DFT results

* V5Ge3 (I4/mcm): r2SCAN compression modulus 143 GPa